Calculated properties

When a Zn atom occupying a Ga lattice site in Sc₂Ir₃Ga (space group P3̄m1) (1 out of 6) is calculated with DFT-r2SCAN, the substitutional energy is 0.5 eV. When an O atom occupying a S lattice site (site 2 of 3) in Cu₂ZnSnS₃Se (space group P1) (1 out of 12) is calculated with DFT-r2SCAN, the lattice parameter a is 5.441 Å, the unit-cell parameter b is 5.447 Å, the cell parameter along the c axis is 6.640 Å, the ⟨d⟩ from the doped site to its 4 NNs is 2.126 Å and the ΔV/V (per-atom volumes) is -2.456 %. We ran DFT-PBEsol on the (100) facet of MnCoGa (space group I4mm) (thickness t = 7.4 Å) and found that its average DOS within approximately ±0.2 eV of the Fermi level is 0.736 states/eV per atom, its electron spin polarization in an energy window around E_F is -19.90 % and its maximum spin magnetic moment on a single atom is 3.668 Bohr magnetons. We ran r2SCAN+SOC on the (001) facet of La₄YSe₅ (space group I4/m) (thickness t = 9.0 Å) (remark: doubtful) and found that its average DOS within approximately ±0.2 eV of the Fermi level is 0.493 states/eV per atom. When the neutral Ga vacancy (site 2 of 3) in ordered In₀.₂₅Ga₀.₇₅As (space group P3m1) (relative to the pure elements, supercell of 32 atoms) is calculated with r2SCAN+D3(BJ) (remark: doubtful), the defect formation energy is 3.6 eV. When the (10-10) surface of RbAgF2 (space group R-3m) (3.5 Å film) is calculated with DFT-r2SCAN, the electron affinity is 2.5 eV. We ran r2SCAN+SOC on the neutral N vacancy (next to 3 Al and 1 Ga) in GaAl₂N₂As (space group P1) (relative to the pure elements, supercell of 24 atoms) (remark: doubtful: it includes the strain energy of another functional's geometry) and found that its defect formation energy is 4.2 eV. When La₂PdCuGe₂ (space group P6̄m2) is calculated with DFT-r2SCAN, the average DOS within approximately ±0.4 eV of the Fermi level is 0.535 states/eV per atom. We ran TM on BiInMn2O6 (space group R3) and found that its maximum spin magnetic moment on a single atom is 4.108 Bohr magnetons. When a Sb atom occupying an As lattice site (next to 4 Ga) in InGa₂As₃ (space group P31m) (1 out of 18) is calculated with DFT-HSE06, the calculated widest gap in the density of states around E_F is 0.722 eV and the calculated E_gap (HOMO-LUMO) is 0.722 eV. We ran DFT-HSE06 on a Mg atom occupying an In lattice site (next to 4 Ag and 6 Au) in Au₃Ag₂In₃ (space group C2/m) (1 out of 9) (remark: doubtful: it includes the strain energy of another functional's geometry) and found that its substitutional energy is -0.8 eV. We ran mBEEF on the (311) surface of Ag (space group Fm-3m) (12.2 Å film) and found that its average DOS within approximately ±0.2 eV of the Fermi level is 0.247 states/eV per atom.